Calculated properties

## KHf₂N₃ [I4/mmm, #139], temperature: 300
r2SCAN results
max. principal κL (300 K, BTE, r2SCAN): 29.86 W/(m K)
directionally averaged lattice thermal conductivity κl at 300 K for a monoisotopic composition (Peierls–Boltzmann equation, r2SCAN): 28.66 W/(m K)
four-phonon scattering fraction for heat-carrying modes at 300 K from the Boltzmann transport equation with r2SCAN: 4.0 %
Λ50 at 300 K (phonon BTE, r2SCAN): 85.2 nm
phononic thermal conductivity κph parallel to the crystallographic a axis at 300 K from the BTE at the r2SCAN level: 27.43 W/(m K)
κ_lat,b (300 K, BTE, r2SCAN): 27.43 W/(m K)

## SrIr₂As₂ [P3₂21, #154], temperature: 300
r2SCAN+rVV10 results
max. principal κL (300 K, BTE, r2SCAN): 4.13 W/(m K)
directionally averaged lattice thermal conductivity κl at 300 K for a monoisotopic composition (Peierls–Boltzmann equation, r2SCAN): 2.81 W/(m K)
four-phonon scattering fraction for heat-carrying modes at 300 K from the Boltzmann transport equation with r2SCAN: 3.1 %
Λ50 at 300 K (phonon BTE, r2SCAN): 50.8 nm
phononic thermal conductivity κph parallel to the crystallographic a axis at 300 K from the BTE at the r2SCAN level: 2.14 W/(m K)
κ_lat,b (300 K, BTE, r2SCAN): 2.14 W/(m K)

## Cs₂Ba₂TiNb₂O₁₀ [Cmcm, #63], temperature: 300
r2SCAN results
max. principal κL (300 K, BTE, r2SCAN): 3.85 W/(m K)
directionally averaged lattice thermal conductivity κl at 300 K for a monoisotopic composition (Peierls–Boltzmann equation, r2SCAN): 2.85 W/(m K)
four-phonon scattering fraction for heat-carrying modes at 300 K from the Boltzmann transport equation with r2SCAN: 5.3 %
Λ50 at 300 K (phonon BTE, r2SCAN): 15.2 nm
phononic thermal conductivity κph parallel to the crystallographic a axis at 300 K from the BTE at the r2SCAN level: 3.85 W/(m K)
κ_lat,b (300 K, BTE, r2SCAN): 3.70 W/(m K)